DFT results

When a C atom (in a molecule with no bond to the surface; bonded to 3 H and C) of intact adsorbed EtSH on amorphous SiO₂ with a surface OH density of 4.1 nm⁻² (coverage 0.69 per nm²) is calculated with r²SCAN ΔSCF on r²SCAN+rVV10 geometries (remark: not checked against measurements; one small patch, and a learned potential made the glass; the surface is metastable, as it has a lower form), the C 1s ΔBE vs. C bonded to 3 H and C in EtSH gas is -0.81 eV, the initial-state part of the C 1s shift (relative to C bonded to 3 H and C in gaseous EtSH) is 0.08 eV and the final-state (screening) part of the C 1s shift (relative to C bonded to 3 H and C in gaseous EtSH) is -0.89 eV.